Computed values

- hydroxylated monoclinic HfO2(-111), with 2.3 terminal OH and 2.3 bridging OH per nm², Si atom (bonded to 2 H and N, and to 2 O of the surface) of intact adsorbed SiH3(NMe2), coverage 0.76 per nm²: PBEsol ΔSCF on r²SCAN+rVV10 geometries (remark: its lab check passed, but had no case like this) Si 2p3/2 binding energy (referenced to the vacuum level of the adsorbate-free surface, calibrated to one measured line) 106.09 eV
- amorphous Al$_2$O$_3$ with 7.2 OH groups/nm², Si atom (in Cl5Si2; bonded to 2 Cl and Si, and to O of the surface) of the adsorbed product of the step O-H* + Si2Cl6 → O-Si(SiCl3)Cl2* + HCl (SiCl3 = trichlorosilyl), surface coverage 0.90 nm⁻²: HSE06 ΔSCF on r²SCAN+rVV10 geometries (remark: its lab check passed, but had no case like this; one small patch, and a learned potential made the glass; the surface is metastable, as it has a lower form; the product may have lower forms) Si 2p3/2 binding energy (referenced to the vacuum level of the adsorbate-free surface, calibrated to one measured line) 107.46 eV
- bare (0001) β-Si$_3$N$_4$, surface Si atom (bonded to H and 3 N; 0.2 Å below the adsorbate-free surface's top heavy atom) beside reacted SiH2(NHtBu)2 (split into C8H19N2Si (on N and Si), H (on Si) and 2 × H (on N)), surface coverage 0.67 nm⁻²: r²SCAN ΔSCF on r²SCAN+rVV10 geometries (remark: its lab check passed, but had no case like this; the surface is metastable, as it has a lower form; other products may be lower) Si 2p3/2 binding energy (referenced to the vacuum level of the adsorbate-free surface, calibrated to one measured line) 106.80 eV, silicon 2p3/2 core-electron binding energy shift (ΔCEBE) from the same level in the substrate -0.01 eV, initial-state term of ΔE$_B$(Si 2p3/2) relative to the substrate line -0.14 eV, Si 2p3/2 XPS shift due to final-state effects, measured from the substrate's own peak 0.13 eV
- clean (010)-oriented NiSi surface (Pnma convention, b shorter than a and c), Si atom (bonded to 2 H and 2 N, and to 2 Ni of the surface) of intact adsorbed SiH2(NEt2)2, surface coverage 0.44 nm⁻²: r²SCAN ΔSCF on r²SCAN+rVV10 geometries (remark: its lab check passed, but had no case like this; the thin slab distorts; the surface is metastable, as it has a lower form) Si 2p3/2 BE (vs. E$_F$, one-point calibration to experiment) 101.07 eV, silicon 2p3/2 core-electron binding energy shift (ΔCEBE) from the same level in the substrate 1.50 eV, initial-state term of ΔE$_B$(Si 2p3/2) relative to the substrate line 0.76 eV, Si 2p3/2 XPS shift due to final-state effects, measured from the substrate's own peak 0.74 eV